PbHgSe2, atomically thin sheet, isotropic in-plane strain of -1.5% by PET-MAD-S 1.6 (machine-learned potential) -> lowest Γ-point phonon frequency excluding acoustic modes (imaginary reported as negative) 12.02 1/cm
Nb3WSi8 (Immm) by PBEsol -> density of states N(E) averaged over approximately EF ± 0.4 eV 0.286 states/eV per atom
Ni2GaBi (Pmn21), -1.6% biaxial strain in the (001) plane by PBE -> a 3.983 angstrom, cell length b 6.128 angstrom, unit-cell edge length c 5.305 angstrom, mass density 10.16 g cm⁻³, mean nearest-neighbour distance 2.533 angstrom, shortest Ni–neighbor distance in the first coordination shell 2.454 angstrom
CuGaSiO4 (Cc), -1% biaxial strain in the (001) plane by PBE -> electron effective mass 1.41 m_e
InGa2AlSb4 (R3m) by LAK -> atomic volume 32.4 A^3/atom
InAl2Sb3 (No. 156), 4.5 GPa by PBEsol (remark: without LO-TO splitting) -> maximum zone-center phonon frequency (no LO-TO splitting) 344 1/cm
Nb6CN2 (P-3m1), -1% biaxial strain in the (0001) plane by r2SCAN -> a 3.099 angstrom, unit-cell edge length c 14.78 angstrom, mass density 8.075 g cm⁻³, mean nearest-neighbour distance 2.173 angstrom, shortest N–neighbor distance in the first coordination shell 2.166 angstrom, maximum distance from N to its first-shell neighbors 2.171 angstrom
PtCo3Si4 (No. 146) by GFN1-xTB (tight binding) -> isotropic shear modulus μ (Hill approximation) 49.85 GPa, modulus of elasticity (Hill average) 134.2 GPa, second-order elastic constant C11 221.8 GPa, second-order elastic constant C12 123.9 GPa, second-order elastic constant C13 110.4 GPa, second-order elastic constant C33 186.4 GPa